H loss from CH3OH* to give CH3O* and H* on the Si-terminated (210) facet of HfSi (axis convention b < c < a) | harmonic transition-state theory on optB88-vdW//rev-vdW-DF2 (remark: the same calculation in rev-vdW-DF2 missed its lab check on barriers) | log10(k1/s⁻¹), forward step, T = 200 °C: 8.8 | log10(k1/s⁻¹), forward step, T = 300 °C: 9.5 | log10(k1/s⁻¹), forward step, T = 400 °C: 10.0 | log10 of the reverse rate coefficient in s⁻¹ per surface site at 300 °C, for unit coverages of the reacting species: 2.2 | log10 of the probability of reaction per surface impingement from the gas at 300 °C: 0.0
the aqueous cleavage of the Si-O bond of Si(OH)3-OH by water, 4 further explicit waters, in pure water, associative path | r²SCAN-D4/SMD//B3LYP-D4 (remark: this method missed its lab check; the change with temperature is unreliable) | log10 k (Eyring, per bond, k in s⁻¹, 80 °C, pure water): 0.3 | log10 k (Eyring, per bond, k in s⁻¹, 160 °C, pure water): 0.7
[Y(C5H7O2)(OH)(H2O)5]⁺ in aqueous solution, square antiprismatic, singlet, ligand bound by 2 carbonyl O; ligand, in any protonation state: acetylacetonate | ωB97M-V/SMD//B3LYP-D4 with no outer waters | lowest Wiberg bond order from Y to the ligand's carbonyl O: 0.37 | highest Wiberg bond order from Y to the ligand's carbonyl O: 0.40 | Wiberg bond order of the Y–hydroxide bond: 0.63 | lowest Y–OH2 Wiberg bond index: 0.25 | highest WBI among the Y–H2O bonds: 0.28
fluorinated monoclinic ZrO2(001), with 7.5 bridging F per nm², after replacing 2.8 O per nm² by 2 F each, reaction O(surface) + 2 HF(g) → 2 F(surface) + H2O(g), 1.07 nm² cell | r²SCAN+rVV10 (remark: not checked against measurements; a rebuilt layer, which a real surface needn't reach) | coverage-averaged reaction energy, 0 → this coverage: -1.77 eV | average ΔE of reaction over the coverage range from 1.9 per nm² to the present coverage: -1.68 eV
diamond (C), Sc_{C} defect, spin magnetic moments of 0 and 1 μB in charge states +1 and 0, respectively | DD-r²SCAN (remark: the spin is unsure; may be a broken-symmetry spin state; such values missed their lab check) | Franck–Condon shift dFC in charge state +1, from the geometry of charge state 0: 0.13 eV | Huang–Rhys factor S for relaxation in charge state +1 from the geometry of charge state 0: 1.7 | effective phonon energy ħΩ in charge state +1, along the +1/0 configuration coordinate: 78 meV | Franck–Condon shift dFC in charge state 0, from the geometry of charge state +1: 0.13 eV | Huang–Rhys factor S for relaxation in charge state 0 from the geometry of charge state +1: 1.6 | effective phonon energy ħΩ in charge state 0, along the +1/0 configuration coordinate: 80 meV
[Co(C5HF6O2)(H2O)4]⁺ in aqueous solution, octahedral, quartet, ligand bound by 2 carbonyl O; ligand, in any protonation state: hexafluoroacetylacetonate | B3LYP-D4/C-PCM with no outer waters | maximum harmonic frequency ω_max: 3827 cm⁻¹
zinc-blende SiGe, Hg_{Si} defect, an ordered alloy, charge 0, spin 1, about C3v symmetry, nucleus: Si with 4 Ge at 2.39 to 2.41 Å, 2.39 Å from the atom with the most spin, mean of 6 alike | HSE06 (remark: the ground state is unsure) | site spin magnetisation (Voronoi-cell integration): 0.037 electrons | PAW-sphere p spin population of the atom: 0.011 electrons | Nd↑ − Nd↓ in the atom's PAW sphere: 0.003 electrons
MoO2Cl2* → MoO2Cl* + Cl* on Mo(321) precovered with 16.2 B/nm², slab cell with a surface area of 1.11 nm² | rev-vdW-DF2 (remark: this method missed its lab check on clean surfaces' barriers; it may split as it lands; the barrier may be far too high, as the path may not begin at the reactant's lowest pose; the search may have missed a lower arrangement of the layer) | activation energy from the adsorbed reactant: 0.66 eV
GaSb (F-43m), gallium recoil atom, single 15.7 eV recoil along [-1 -0.72 0.65] in a 144-atom cell at 0 K, 4-fold Sb coordination, launched 11° from the vector to a bonded neighbour, initial line of flight passing 0.5 Å from the Sb atom 2.6 Å ahead | r2SCAN (remark: not checked against measurements) | excess energy of the relaxed damaged cell over the undamaged cell: 5.91 eV
N2H4* → NH2NH* + H* on Ru(0001) precovered with 5.9 O/nm², slab cell with a surface area of 1.02 nm² | RPBE//rev-vdW-DF2 (remark: not checked against measurements) | reaction energy with each species adsorbed separately: -0.06 eV
TiSi2 (Cmcm), one B atom captured by the Si monovacancy, lowest-energy Si site, B coordinated by 2 Si and 6 Ti, vacancy formation energy included, B from B2H6 with H2 released, Si referenced to the pure element | PBEsol on rescaled r²SCAN geometries (remark: not checked against measurements) | energy of solution ΔE_sol (ZPE not included): 0.62 eV | ZPE-corrected solution energy (ZPE from r2SCAN): 0.27 eV
OH-terminated α-cristobalite SiO2(101) with 4.9 single Si-OH groups per nm², band of the O-H stretch of weakly hydrogen-bonded OH bonded to Si (the higher in wavenumber of 2 such; 2 modes per cell) at the reacting site before the step O-H* + Mo(NMe2)4 → O-Mo(NMe2)3* + HNMe2, 1.6 nm² per periodic cell | rev-vdW-DF2 (remark: such values missed their lab check in r2SCAN+rVV10) | intensity-weighted band center in the harmonic approximation: 3623 cm⁻¹